At the DFT (PBEsol) level, TiIn7As5Sb3 (Cm) (far pair) (remark: doubtful: the moment doesn't fit the electron count, so bands are partly filled on this k-mesh) shows a total spin magnetic moment of the cell of 1.778 Bohr magnetons and a highest spin moment of any atom of 0.664 Bohr magnetons.
According to DFT (r2SCAN), lithium on the germanium site in germanium diselenide (I-42d) (1-in-10 replacement) has a total spin magnetic moment of the cell of 3 Bohr magnetons and a highest spin moment of any atom of 0.323 Bohr magnetons.
At the DFT (r2SCAN) level, indium on the zinc site (site 2 of 4) in Mg2Zn4S5Se (Cm) (1-in-12 replacement) (remark: doubtful: the moment doesn't fit the electron count, so bands are partly filled on this k-mesh) shows a total spin magnetic moment of the cell of 0.750 Bohr magnetons and a highest spin moment of any atom of 0.191 Bohr magnetons.
At the DFT (r2SCAN) level, aluminum on the iron site in ferrous sulfate (Pnma) (1-in-8 replacement) shows a total spin magnetic moment of the cell of 27 Bohr magnetons and a highest spin moment of any atom of 3.471 Bohr magnetons.
According to r²SCAN+rVV10, sulfur on the bromine site in Pb2As3O6Br (P21/m) (1-in-4 replacement) has a total spin magnetic moment of the cell of 1 Bohr magnetons and a highest spin moment of any atom of 0.777 Bohr magnetons.
According to DFT (r2SCAN), cerium on the lutetium site in M'-lutetium tantalate (1-in-4 replacement) has a total spin magnetic moment of the cell of 1 Bohr magnetons and a highest spin moment of any atom of 0.921 Bohr magnetons.
According to DFT (r2SCAN), strontium on the barium site (10-fold site) in Ba2V3O9 (P21) (1-in-4 replacement) has a total spin magnetic moment of the cell of 2 Bohr magnetons and a highest spin moment of any atom of 0.767 Bohr magnetons.
At the r²SCAN+D4 level, sulfur on the nitrogen site in Sr4N2HBr (R-3m) (1-in-8 replacement) (remark: doubtful) shows a total spin magnetic moment of the cell of 0.182 Bohr magnetons and a highest spin moment of any atom of 0.009 Bohr magnetons.